| crystal | symmetry | case | theory | remark | result |
|---|---|---|---|---|---|
| ZrSn2Se4 | Pbam, no. 55 | electron carriers | r2SCAN+SOC | The undoped crystal's own electrons and holes change the coefficient by 10 μV/K or more up to 10¹⁸ per cm³ at 600 K and up to 10¹⁹ at 900 K, and the second set's often at heavier doping and lower temperature too. Those values hang on the gap, and on giving electrons and holes the same relaxation time. r2SCAN usually makes a gap too narrow. HSE06 gives these bands a gap of 0.99 eV | Seebeck coefficient at 900 K and a carrier concentration of 1e+18 cm⁻³ -111 μV K⁻¹; Seebeck coefficient at 900 K and a carrier concentration of 1e+19 cm⁻³ -411 μV K⁻¹; Seebeck coefficient at 900 K and a carrier concentration of 1e+20 cm⁻³ -304 μV K⁻¹; Seebeck coefficient at 900 K and a carrier concentration of 1e+21 cm⁻³ -110 μV K⁻¹ |
| Pd3TlH | Pm-3m, no. 221 | electron carriers | HSE06+SOC | - | Seebeck coefficient at 900 K and a carrier concentration of 1e+18 cm⁻³ 22 μV K⁻¹; Seebeck coefficient at 900 K and a carrier concentration of 1e+19 cm⁻³ 22 μV K⁻¹; Seebeck coefficient at 900 K and a carrier concentration of 1e+20 cm⁻³ 21 μV K⁻¹; Seebeck coefficient at 900 K and a carrier concentration of 1e+21 cm⁻³ 14 μV K⁻¹ |
| double perovskite LiBa2ReO6 | Fm-3m, no. 225 | mobile holes (h⁺) | r2SCAN+SOC | - | Seebeck coefficient at 900 K and a carrier concentration of 1e+18 cm⁻³ 874 μV K⁻¹; Seebeck coefficient at 900 K and a carrier concentration of 1e+19 cm⁻³ 675 μV K⁻¹; Seebeck coefficient at 900 K and a carrier concentration of 1e+20 cm⁻³ 477 μV K⁻¹; Seebeck coefficient at 900 K and a carrier concentration of 1e+21 cm⁻³ 278 μV K⁻¹ |
| Cu2CdSnTe4 | I-42m, no. 121 | mobile holes (h⁺) | HSE06+SOC | - | Seebeck coefficient at 900 K and a carrier concentration of 1e+18 cm⁻³ 2 μV K⁻¹; Seebeck coefficient at 900 K and a carrier concentration of 1e+19 cm⁻³ 339 μV K⁻¹; Seebeck coefficient at 900 K and a carrier concentration of 1e+20 cm⁻³ 209 μV K⁻¹; Seebeck coefficient at 900 K and a carrier concentration of 1e+21 cm⁻³ 82 μV K⁻¹ |
| CdS | R3m, no. 160 | electron carriers | r2SCAN+SOC | - | Seebeck coefficient at 900 K and a carrier concentration of 1e+18 cm⁻³ -410 μV K⁻¹; Seebeck coefficient at 900 K and a carrier concentration of 1e+19 cm⁻³ -221 μV K⁻¹; Seebeck coefficient at 900 K and a carrier concentration of 1e+20 cm⁻³ -78 μV K⁻¹ |
| Ba2Cu2ZrS5 | C2/m, no. 12 | mobile holes (h⁺) | r2SCAN+SOC | The undoped crystal's own electrons and holes change the coefficient by 10 μV/K or more up to 10¹⁹ per cm³ at 600 K and up to 10²⁰ at 900 K, and the second set's often at heavier doping and lower temperature too. Those values, of which some even have their sign reversed, hang on the gap, and on giving electrons and holes the same relaxation time. r2SCAN usually makes a gap too narrow. HSE06 gives these bands a gap of 0.95 eV | Seebeck coefficient at 900 K and a carrier concentration of 1e+18 cm⁻³ -58 μV K⁻¹; Seebeck coefficient at 900 K and a carrier concentration of 1e+19 cm⁻³ 9 μV K⁻¹; Seebeck coefficient at 900 K and a carrier concentration of 1e+20 cm⁻³ 253 μV K⁻¹; Seebeck coefficient at 900 K and a carrier concentration of 1e+21 cm⁻³ 146 μV K⁻¹ |
| CuC2N3 | Cmcm | holes | r2SCAN+SOC | - | Seebeck coefficient at 900 K and a carrier concentration of 1e+18 cm⁻³ 866 μV K⁻¹; Seebeck coefficient at 900 K and a carrier concentration of 1e+19 cm⁻³ 667 μV K⁻¹; Seebeck coefficient at 900 K and a carrier concentration of 1e+20 cm⁻³ 469 μV K⁻¹; Seebeck coefficient at 900 K and a carrier concentration of 1e+21 cm⁻³ 272 μV K⁻¹ |
| norsethite BaMg(CO3)2 | R-3c, no. 167 | electron carriers | r2SCAN+SOC | - | Seebeck coefficient at 900 K and a carrier concentration of 1e+18 cm⁻³ -679 μV K⁻¹; Seebeck coefficient at 900 K and a carrier concentration of 1e+19 cm⁻³ -481 μV K⁻¹; Seebeck coefficient at 900 K and a carrier concentration of 1e+20 cm⁻³ -288 μV K⁻¹; Seebeck coefficient at 900 K and a carrier concentration of 1e+21 cm⁻³ -120 μV K⁻¹ |